First-principles data

| Crystal | Space group | Theory | Result |
|---|---|---|---|
| Os$_2$TaIn(110) | Fm-3m | DFT (r2SCAN) | surface energy 2.4 J m⁻² |
| GeWO$_4$ | Pnna | DFT (r2SCAN) | net magnetic moment μ 0.0 Bohr magnetons per atom |